| crystal | space group | system | method | theoretical minimum direct band gap [eV] |
|---|---|---|---|---|
| Sb2Se2Te | R-3m, No. 166 | pressurized to 1 GPa | TPSSh | 0.761 |